DFT results

Compound & Symmetry & Functional & Volume [Å³/atom] \\
\hline
monoclinic K$_{2}$AgAuSeS & No. 8 & r2SCAN & 26.3 \\
tetragonal Sc$_{6}$Pd$_{2}$GaSn$_{3}$ & No. 107 & SevenNet-l3i5 (machine-learned potential) & 20.9 \\
cubic BaPd$_{3}$O$_{4}$ & No. 223 & MACE-MPA-0 (machine-learned potential) & 13.6 \\
monoclinic LaYSn$_{2}$ & No. 6 & HSE06 & 29.7 \\